Simulation summary

According to DFT-LDA, NbO (Pm-3m) has a density of states within about 0.2 eV of the Fermi energy of 0.392 states/eV per atom, an arithmetic mean of the Voigt and Reuss shear moduli of 161.6 GPa, a Hill-averaged Young's modulus of 406.6 GPa, an elastic stiffness constant C11 of 623.1 GPa, an elastic stiffness constant C12 of 108.3 GPa and an elastic stiffness constant C44 of 117.3 GPa.
According to optB86b-vdW, orthorhombic TiSi (Cmmm) (biaxial ε_∥ = -0.5%, (010) plane) has a density of states within about 0.2 eV of the Fermi energy of 0.577 states/eV per atom, an avg. Fermi velocity v_F of 4.247 10⁵ m/s, a strain energy E_s of 0.542 meV/atom and a mean in-plane stress σ_∥ (positive = tensile) of -0.900 GPa.
At the DFT (PBE) level, CaRu2ZrO6 (R32) (at 10 GPa) shows a density of states within about 0.2 eV of the Fermi energy of 0.647 states/eV per atom, a DOS spin polarization near E_F of -19.45 % and a maximum site-projected spin moment of 0.490 μB.
At the DFT (PBE) level, fluorite-type CoSi2 (Fm-3m) (+1.6% biaxial strain in the (110) plane) shows a density of states within about 0.2 eV of the Fermi energy of 0.344 states/eV per atom and an avg. Fermi velocity v_F of 7.368 10⁵ m/s.
At the r2SCAN meta-GGA level, ScTaVCo (P4mm) (on the lattice of ScTaMnCo) shows a density of states within about 0.2 eV of the Fermi energy of 0.555 states/eV per atom, an avg. Fermi velocity v_F of 3.456 10⁵ m/s, a DOS spin polarization near E_F of 24.60 % and a maximum site-projected spin moment of 1.637 μB.
According to DFT (PBE), monoclinic Si₅C₃ (Cm) (biaxial ε_∥ = -1.6%, (001) plane) has a density of states within about 0.2 eV of the Fermi energy of 0.115 states/eV per atom.
At the GFN1-xTB (tight binding) level, orthorhombic SnGe₇ (Amm2) (uniaxially strained by -2% along [100]) shows a density of states within about 0.2 eV of the Fermi energy of 0.044 states/eV per atom, a strain energy E_s of 2.703 meV/atom and a σ (uniaxial, tension positive) of -1.668 GPa.
According to r2SCAN meta-GGA, monoclinic LaAsP₂ (C2/m) (biaxial ε_∥ = -3%, (010) plane) has a density of states within about 0.2 eV of the Fermi energy of 0.357 states/eV per atom, a strain energy E_s of 16.56 meV/atom and a mean in-plane stress σ_∥ (positive = tensile) of -4.221 GPa.
At the PW91 level, a two-dimensional crystal of VS₂ shows a density of states within about 0.2 eV of the Fermi energy of 0.763 states/eV per atom.
At the DFT-LDA level, hexagonal MoTaS₄ (P6̄m2) (biaxial ε_∥ = -1%, (0001) plane) shows a density of states within about 0.2 eV of the Fermi energy of 0.393 states/eV per atom.
According to r2SCAN meta-GGA, rhombohedral Zn₂SSe (R3̄m) has a density of states within about 0.2 eV of the Fermi energy of 0.129 states/eV per atom.
At the LAK level, tetragonal AlCuNiRu (P4mm) shows a density of states within about 0.2 eV of the Fermi energy of 0.934 states/eV per atom.
At the r2SCAN meta-GGA level, cubic Sn₃Sb₂ (Pn3̄m) (remark: doubtful: the k-mesh, or the interpolation on it, may be too coarse) shows a density of states within about 0.2 eV of the Fermi energy of 0.330 states/eV per atom.
At the DFT (PBEsol) level, trigonal Nb₂ZrN₃ (P3̄m1) shows a density of states within about 0.2 eV of the Fermi energy of 0.421 states/eV per atom.
At the DFT-LDA level, NaFeO2 (R-3m) (+1.6% uniaxial strain along [0001]) shows a density of states within about 0.2 eV of the Fermi energy of 0.889 states/eV per atom, an avg. Fermi velocity v_F of 0.490 10⁵ m/s, a DOS spin polarization near E_F of -100 %, a maximum site-projected spin moment of 0.854 μB, a strain energy E_s of 1.566 meV/atom and a σ (uniaxial, tension positive) of 3.256 GPa. As measured, unstrained NaFeO2 (β, Pna21) has an ordered moment of 4.2 μB (for Fe, 290 K).
At the r2SCAN meta-GGA level, fluorite-type LuH₂ (Fm3̄m) ((001) plane strained biaxially by -3%, remaining dimensions unchanged) shows a density of states within about 0.2 eV of the Fermi energy of 0.175 states/eV per atom, an avg. Fermi velocity v_F of 7.812 10⁵ m/s, a strain energy E_s of 15.56 meV/atom and a mean in-plane stress σ_∥ (positive = tensile) of -7.356 GPa.
At the LAK level, orthorhombic Lu₂SiGe (Pmn2₁) shows a density of states within about 0.2 eV of the Fermi energy of 0.348 states/eV per atom.
According to vdW-DF2, InY6Li (P-6m2) has a density of states within about 0.2 eV of the Fermi energy of 1.561 states/eV per atom, an arithmetic mean of the Voigt and Reuss shear moduli of 17.59 GPa, a Hill-averaged Young's modulus of 45.77 GPa, an elastic stiffness constant C11 of 62.81 GPa, an elastic stiffness constant C12 of 31.99 GPa and an elastic stiffness constant C13 of 22.99 GPa.
According to rev-vdW-DF2, hexagonal VCrSe₂Te₂ (P6̄m2) (biaxial ε_∥ = +1.5%, (0001) plane) has a density of states within about 0.2 eV of the Fermi energy of 0.785 states/eV per atom, a DOS spin polarization near E_F of 26.54 %, a maximum site-projected spin moment of 2.252 μB, a strain energy E_s of 28.96 meV/atom and a mean in-plane stress σ_∥ (positive = tensile) of -2.526 GPa.
According to DFT-LDA, PtTe (R-3m) (-1% biaxial strain in the (0001) plane) has a density of states within about 0.2 eV of the Fermi energy of 0.490 states/eV per atom, an avg. Fermi velocity v_F of 7.906 10⁵ m/s, a strain energy E_s of 2.099 meV/atom and a mean in-plane stress σ_∥ (positive = tensile) of -1.475 GPa.
According to DFT (PBE), Heusler MnPd2Ge (Fm-3m) has a density of states within about 0.2 eV of the Fermi energy of 0.489 states/eV per atom, an avg. Fermi velocity v_F of 5.700 10⁵ m/s, a DOS spin polarization near E_F of -11.56 % and a maximum site-projected spin moment of 3.814 μB.
According to DFT (PBE), rhombohedral ZrVC₂ (R3̄m) has a density of states within about 0.2 eV of the Fermi energy of 0.458 states/eV per atom, an avg. Fermi velocity v_F of 3.918 10⁵ m/s, a ħω_p (directional average) of 4.423 eV, a free-carrier plasma energy in the ab plane of 4.116 eV, an intraband plasma frequency ω_p (E ∥ c) of 4.980 eV and a directionally averaged resistivity–mean free path product of 11.25 10⁻¹⁶ Ω m².
At the r2SCAN+rVV10 level, tetragonal ZnCuO₂ (P4mm) shows a density of states within about 0.2 eV of the Fermi energy of 0.206 states/eV per atom and an avg. Fermi velocity v_F of 5.725 10⁵ m/s.
According to DFT (PBEsol), bcc In (uniaxially strained by +2% along [111]) has a density of states within about 0.2 eV of the Fermi energy of 0.449 states/eV per atom, an avg. Fermi velocity v_F of 15.33 10⁵ m/s, a strain energy E_s of 0.923 meV/atom and a σ (uniaxial, tension positive) of 0.166 GPa.
According to DFT (PBE), cubic CoPtSi (F4̄3m) has a density of states within about 0.2 eV of the Fermi energy of 1.215 states/eV per atom and an avg. Fermi velocity v_F of 2.583 10⁵ m/s.
At the SCAN level, monoclinic Nb₂Hf₂CN₃ (Pm) (biaxial ε_∥ = +1.5%, (001) plane) shows a density of states within about 0.2 eV of the Fermi energy of 0.259 states/eV per atom.
According to r2SCAN meta-GGA, Be2Ta (Fd-3m) has a density of states within about 0.2 eV of the Fermi energy of 0.522 states/eV per atom.
According to r2SCAN meta-GGA, tetragonal RhHf₂ (I4/mcm) (biaxial ε_∥ = -1%, (100) plane) has a density of states within about 0.2 eV of the Fermi energy of 1.161 states/eV per atom, a strain energy E_s of 1.207 meV/atom and a mean in-plane stress σ_∥ (positive = tensile) of -0.788 GPa.
At the r2SCAN meta-GGA level, trigonal Ir₃Ru₇ (P3m1) shows a density of states within about 0.2 eV of the Fermi energy of 0.769 states/eV per atom.
According to DFT (PBEsol), a two-dimensional crystal of LaLuTe₆ (ε_biax = +1.2% in plane) (remark: doubtful) has a density of states within about 0.2 eV of the Fermi energy of 0.279 states/eV per atom.
At the WC level, tetragonal NiFe₂ (I4/mmm) (P = 1.5 GPa) shows a density of states within about 0.2 eV of the Fermi energy of 0.763 states/eV per atom, an avg. Fermi velocity v_F of 3.741 10⁵ m/s, a DOS spin polarization near E_F of -30.81 % and a maximum site-projected spin moment of 2.491 μB.
At the AM05 level, cubic Zn₂PdTi (Fm3̄m) (ε = +2.4% along [110], all other strain components zero) shows a density of states within about 0.2 eV of the Fermi energy of 0.506 states/eV per atom, an avg. Fermi velocity v_F of 3.123 10⁵ m/s, a strain energy E_s of 7.397 meV/atom and a σ (uniaxial, tension positive) of 6.461 GPa.